gaseous BiH2⁻, singlet, anion of: bismuth dihydride by ωB97X-D3(BJ) → central atom–ligand distance d(Bi–H) 1.802 Å, H-Bi-H bond angle 90 deg